Calculated properties

r²SCAN gives LiCa₃RuO₆ [R3̄c] a mean Ru spin magnetic moment including the spin polarization it induces of 2.92 μB.
r²SCAN gives Zr₂NiAl₃ [R3̄m] (remark: With all its spins parallel, the crystal lies 10 meV per spin above this order in r2SCAN, which is far less than in the model. So its spins don't follow the model, and none of these values can be relied on) a mean Zr spin magnetic moment including the spin polarization it induces of 0.55 μB and a mean Ni spin magnetic moment including the spin polarization it induces of 0.39 μB.
r²SCAN predicts that LiMnSnS₄ [Imma] has a mean Mn spin magnetic moment including the spin polarization it induces of 4 μB.
r²SCAN predicts that La8CoRh2Pt [P2/m] has a mean Co spin magnetic moment including the spin polarization it induces of 0.11 μB.
r²SCAN gives Sr₂IrO₄ [I4/mmm] a mean Ir spin magnetic moment including the spin polarization it induces of 0.91 μB.
r²SCAN gives CaAg₂AlF₈ [P2/m] a mean Ag spin magnetic moment including the spin polarization it induces of 0.50 μB.
r²SCAN predicts that ZnIrTaO₆ [P4₂nm] has a mean Ir spin magnetic moment including the spin polarization it induces of 1.82 μB.
r²SCAN gives GdRhTe [F4̄3m] a mean Gd spin magnetic moment including the spin polarization it induces of 7 μB.